## Sr5YZn6 [Cmmm]
r²SCAN results
remark: metallic, and in good metals electrons carry most of the heat
Pugh's ratio B/G: 1.56
compressional wave velocity: 3.62 km/s
transverse wave speed c_T: 2.13 km/s
mean sound velocity v_m: 2.36 km/s
Debye temperature θ_D: 232 K
minimum lattice thermal conductivity κ_min: 0.48 W/m·K

## Bi2F8Ra [C2/m]
HSE06 results
theoretical band gap E_g: 5.68 eV

## S8SbZr3 [R-3m]
r²SCAN+rVV10 results
T_lum (film thickness 10 nm): 46 %
hyperbolic bandwidth: 0.34 eV
avg. Im ε_inter for λ from 800 to 2500 nm: 0.80

## PbPd2Tm2 [P4/mbm]
r²SCAN results
interband part of Im ε(ω) at a photon energy of 3 eV: 14
interband part of Im ε(ω) at a photon energy of 5 eV: 6.5